Calculated properties

Compound, Symmetry, System, Theory, Volume per atom [Å³/atom]
GeSi2O6, "C222, #21", +2% uniaxial strain along [010], CHGNet 0.3.0 (machine-learned potential), 15.0